DFT results

| compound | space group | case | functional | remark | formation energy with Fermi level at valence band top (charge +1) [eV] | formation energy with Fermi level at valence band top (charge 0) [eV] |
|---|---|---|---|---|---|---|
| RbLiMoO<sub>4</sub> | No. 9 | magnesium atom occupying a lithium lattice site, under the most favorable growth conditions for the defect | r2SCAN with HSE06 band edges | further charges may be stable | -3.28 | 1.94 |